Calculations on the (311) surface of L12 Fe3Pt in Pm-3m (5.5 Å film) with r2SCAN yield a work function of 4.34 eV. Calculations on Sr2AuAl in R3m with PBEsol yield a DOS within ~0.4 eV of EF of 0.835 states/eV per atom. With r2SCAN, we obtain for a (100) slab of HgTlCl (about 9 Å thick (on the ordered crystal's own axes)) an ionization energy of 5.44 eV. With r2SCAN+D3(BJ), we obtain for AtBr₂Cl in Cmc2₁, #36 (remark: doubtful: it relaxed to a cell whose proportions differ from the given one's by over 8%) a me* of 0.80 m₀. Calculations on a neutral S vacancy (site 4 of 5) in a sheet of W3Mo2S10 (30-atom cell) with PBEsol yield an ionization energy of 5.75 eV. Calculations on the (010) surface of La₃Al₂Sn₂ in Immm, #71 (11.4 Å film) with r2SCAN yield an E_surf of 1.15 J/m2. With PBEsol, we obtain for GaBNP in Pmc21 a computed largest gap near EF of 0.280 eV and a computed energy of the lowest unoccupied state relative to the highest occupied state of 0.280 eV. Calculations on S substituting for O (next to 2 Ca and 2 Sn) in Ca3Sn2O7 in Cmc21 (1 in 14) with HSE06 yield a computed largest gap near EF of 3.503 eV and a computed energy of the lowest unoccupied state relative to the highest occupied state of 3.503 eV.